Computed values

SnSi$_{2}$ [Imm2, no. 44] by PBE -> formation energy from the elements 0.12 eV per atom
CoNiPI [P3m1, no. 156] by LDA (remark: doubtful: it includes the strain energy of another functional's geometry) -> formation energy from the elements -0.06 eV per atom